Computed values

When the reactant complex of the gas-phase abstraction Al(CH3CH(CH3)O)(CH3)2 + CH3 → Al(CH3CH(CH2)O)(CH3)2 + CH4 (doublet state) is calculated with ωB97X-D3(BJ), the length of the C–H bond that is cleaved in the reaction is 1.10 Å, the Mayer bond order for the carbon–hydrogen bond that undergoes cleavage in the reaction is 0.97, the C-H bond distance (bond that forms during the reaction) is 3.76 Å and the Mayer bond order (MBO) of the C–H bond created during the reaction is 0.00.

We ran ωB97X-D3(BJ) on the gas-phase abstraction MoO2(acac)2 + H → MoO2(CH3C(O)CHC(CH2)O)(acac) + H2 (acac: acetylacetonate) and found that its length of the first reactant's carbon–hydrogen bond undergoing reaction is 1.10 Å, its Mayer bond order in reactant 1 of the C–H bond involved in the reaction is 0.95, its Mo Hirshfeld charge (first reactant) is 0.93 e and its Hirshfeld charge of the reaction-site C atom in the first reactant is -0.11 e.

When the gas-phase abstraction Pt(CH3)3Cp + OH → Pt(CH2)(CH3)2Cp + H2O is calculated with ωB97X-D3(BJ), the length of the first reactant's carbon–hydrogen bond undergoing reaction is 1.10 Å, the Mayer bond order in reactant 1 of the C–H bond involved in the reaction is 0.94, the Pt Hirshfeld charge (first reactant) is 0.49 e and the Hirshfeld charge of the reaction-site C atom in the first reactant is -0.22 e.

When the transition state of the gas-phase abstraction Ru(C2H5)Cp(CO)2 + OH → Ru(C2H4)Cp(CO)2 + H2O (reaction path with spin multiplicity 2) is calculated with ωB97X-D3(BJ), the length of the breaking C–H bond is 1.17 Å, the Mayer bond order for the C-H bond being cleaved is 0.78, the length of the developing oxygen–hydrogen bond is 1.46 Å and the Mayer bond order (MBO) of the O–H bond being formed is 0.27.

When the product complex of the gas-phase reaction SiCl(CH3)3 + Si(O)(OSiH3)3 → SiCl(CH2)(CH3)2 + Si(OH)(OSiH3)3 (doublet; second reactant: a molecular model of a non-bridging oxygen, which is an Si-O radical; surface modeled: silica) is calculated with ωB97X-D3(BJ), the length of the C–H bond that is cleaved in the reaction is 3.17 Å, the Mayer bond order for the carbon–hydrogen bond that undergoes cleavage in the reaction is 0.00, the O-H bond distance (bond that forms during the reaction) is 0.97 Å and the Mayer bond order (MBO) of the O–H bond created during the reaction is 0.91.

We ran ωB97X-D3(BJ) on the reactant complex of the gas-phase abstraction Ir(EtCp)(chd) + H → Ir(cyclo[CH2CHCHCHCHCH])(EtCp) + H2 (doublet; chd: 1,3-cyclohexadiene) and found that its length of the C–H bond that is cleaved in the reaction is 1.10 Å, its Mayer bond order for the carbon–hydrogen bond that undergoes cleavage in the reaction is 0.92, its hydrogen–hydrogen distance for the bond formed by the reaction is 2.16 Å and its H–H Mayer bond order (bond formed in the reaction) is 0.00.

When the reactant complex of the gas-phase abstraction Cu(iPr-amd) + OH → Cu(CH3CH(CH3)NC(CH2)NCH(CH3)CH3) + H2O (doublet; iPr-amd: N,N'-diisopropylacetamidinate) is calculated with ωB97X-D3(BJ), the length of the C–H bond that is cleaved in the reaction is 1.10 Å, the Mayer bond order for the carbon–hydrogen bond that undergoes cleavage in the reaction is 0.94, the O-H bond distance (bond that forms during the reaction) is 5.97 Å and the Mayer bond order (MBO) of the O–H bond created during the reaction is 0.00.

When the reactant complex of the gas-phase abstraction Ni(EtCp)2 + OH → Ni(cyclo[C(CHCH3)CHCHCHCH])(EtCp) + H2O (doublet state) is calculated with ωB97X-D3(BJ), the length of the C–H bond that is cleaved in the reaction is 1.10 Å, the Mayer bond order for the carbon–hydrogen bond that undergoes cleavage in the reaction is 0.92, the O-H bond distance (bond that forms during the reaction) is 2.89 Å and the Mayer bond order (MBO) of the O–H bond created during the reaction is 0.00.

When the transition state of the gas-phase abstraction Ru(C6H6)(chd) + NH2 → Ru(cyclo[CH2CHCHCHCHCH])(C6H6) + NH3 (doublet path; chd: 1,3-cyclohexadiene) is calculated with ωB97X-D3(BJ), the length of the breaking C–H bond is 1.24 Å, the Mayer bond order for the C-H bond being cleaved is 0.62, the length of the developing nitrogen–hydrogen bond is 1.39 Å and the Mayer bond order (MBO) of the N–H bond being formed is 0.43.

When gas-phase abstraction from Zn(C2H5)2 by atomic hydrogen to form Zn(CH3CH)(C2H5) and H2 is calculated with ωB97X-D3(BJ), the length of the first reactant's carbon–hydrogen bond undergoing reaction is 1.11 Å, the Mayer bond order in reactant 1 of the C–H bond involved in the reaction is 0.94, the Zn Hirshfeld charge (first reactant) is 0.48 e and the Hirshfeld charge of the reaction-site C atom in the first reactant is -0.26 e.

We ran PBE0-D3(BJ) on gaseous SiBr2(CH3)2 and found that its C-H bond length is 1.09 Å, its Si-C bond length is 1.85 Å and its Si-Br bond length is 2.23 Å.

We ran ωB97X-D3(BJ) on the reactant complex of the gas-phase abstraction Si(CH3)3(N(CH3)2) + OH → Si(CH2)(CH3)2(N(CH3)2) + H2O (doublet state) and found that its length of the C–H bond that is cleaved in the reaction is 1.10 Å, its Mayer bond order for the carbon–hydrogen bond that undergoes cleavage in the reaction is 0.92, its O-H bond distance (bond that forms during the reaction) is 2.60 Å and its Mayer bond order (MBO) of the O–H bond created during the reaction is 0.00.

We ran ωB97X-D3(BJ) on the abstraction TS for Al(C2H5)3(g) + OH(g) → Al(C2H4)(C2H5)2(g) + H2O(g) (reaction path with spin multiplicity 2) and found that its length of the breaking C–H bond is 1.40 Å, its Mayer bond order for the C-H bond being cleaved is 0.52, its length of the developing oxygen–hydrogen bond is 1.25 Å and its Mayer bond order (MBO) of the O–H bond being formed is 0.42.

We ran ωB97X-D3(BJ) on the Ni(dmap)2 + H → Ni(CH3N(CH3)CH2C(CH3)O)(dmap) + H2 abstraction channel in the gas phase (dmap: 1-dimethylamino-2-propoxide) and found that its length of the first reactant's carbon–hydrogen bond undergoing reaction is 1.12 Å, its Mayer bond order in reactant 1 of the C–H bond involved in the reaction is 0.91, its Ni Hirshfeld charge (first reactant) is 0.17 e and its Hirshfeld charge of the reaction-site C atom in the first reactant is 0.00 e.

We ran ωB97X-D3(BJ) on the gas-phase abstraction Pt(MeCp)(CH3)3 + Cl → Pt(cyclo[C(CH2)CHCHCHCH])(CH3)3 + HCl and found that its length of the first reactant's carbon–hydrogen bond undergoing reaction is 1.10 Å, its Mayer bond order in reactant 1 of the C–H bond involved in the reaction is 0.95, its Pt Hirshfeld charge (first reactant) is 0.49 e and its Hirshfeld charge of the reaction-site C atom in the first reactant is -0.11 e.

We ran PBE0-D3(BJ) on gaseous CH2CHCHCO and found that its C-H bond length is 1.08 Å, its shortest C-C distance is 1.320 Å, its maximum C-C bond length is 1.45 Å and its C-O bond length is 1.16 Å.

We ran ωB97X-D3(BJ) on RhCl(PF3) + CH4 → RhH(CH3)Cl(PF3) (gas phase, oxidative addition) and found that its r(C···H) in the product (cleaved bond) is 2.53 Å, its BO_Mayer(C–H) of the broken bond in the product is 0.03, its length of the newly formed Rh–C bond in the product is 2.02 Å, its BO_Mayer(Rh–C) of the new bond in the product is 1.07, its length of the newly formed Rh–H bond in the product is 1.50 Å and its BO_Mayer(Rh–H) of the new bond in the product is 0.93.

When the transition state for gas-phase abstraction from Si(OCH3)4 by atomic hydrogen to give Si(OCH2)(OCH3)3 and H2 (reaction path with spin multiplicity 2) is calculated with ωB97X-D3(BJ), the length of the breaking C–H bond is 1.34 Å, the Mayer bond order for the C-H bond being cleaved is 0.51, the d(H–H) of the forming bond is 0.97 Å and the Mayer bond order of the forming H-H bond is 0.49.